First-principles data

Calculations on barium-doped HfO₂, monoclinic P21/c polymorph, 6.25% cation-site substitution, 3.12% of O sites vacant as compensation (Hf₃₀Ba₂O₆₂ SQS supercell, one configuration, matched to the polar phase's (111) plane at +2% biaxial strain, own lowest-energy orientation) with r2SCAN+rVV10 (remark: the monoclinic phase is strongly distorted) yield an average effective coordination number of Ba of 7.0, an average length of bonds to Ba of 2.668 Å, an average effective coordination number of Hf of 5.9, an average length of bonds to Hf of 2.106 Å, an average effective coordination number of O of 3.0 and an average length of bonds to O of 2.109 Å.